calcite CaCO₃(10-14) surface (#167) | r²SCAN+rVV10 | semilocal ionisation energy: 6.58 eV | semilocal electron affinity: 0.79 eV